rev-vdW-DF2 gives CHCH2CHC on Ru(0001) a Bader net charge Q_ads of -0.84 e, a work function change upon adsorption at one adsorbate per 1.02 nm² of -0.55 eV and a wavenumber of the stiffest harmonic adsorbate mode of 3042 cm^-1.